First-principles data

* Ni<sub>2</sub>CuZn<sub>5</sub> (space group I4/mmm): vdW-DF-cx density of states within about 0.2 eV of the Fermi level 0.387 states/eV per atom
* MgScSe<sub>2</sub> (space group R-3m): SCAN calculated band gap 0.0 eV
* Ti2InN (space group R3m): DFT-LDA density of states within about 0.2 eV of the Fermi level 0.594 states/eV per atom, mean Fermi velocity 2.515 10⁵ m/s
* BaCuAs2 (space group Cmcm), -1% biaxial strain in the (001) plane: TM density of states within about 0.2 eV of the Fermi level 0.338 states/eV per atom
* TiAg3 (space group P63/mmc), -2% biaxial strain in the (0001) plane: r2SCAN meta-GGA density of states within about 0.2 eV of the Fermi level 0.747 states/eV per atom, spin polarisation near the Fermi level 41.23 %, largest spin moment on one atom 1.237 μB
* 1T-PtSe<sub>2</sub>: DFT (PBEsol) density of states within about 0.2 eV of the Fermi level 0.216 states/eV per atom, mean Fermi velocity 3.637 10⁵ m/s
* SnSi<sub>6</sub>C (space group P3m1): DFT (PBEsol) lowest optical phonon at the zone centre (negative if imaginary) 48.05 cm⁻¹
* Z phase (TaCrN): DFT-LDA bulk modulus 344 GPa